Simulation summary

Compound; Space group; measured; Method; Cell parameter a [Å]; c [Å]
UPtGa; P-62m; a = 7.063 Å (Fe2P type); PBEsol; 6.898; 4.090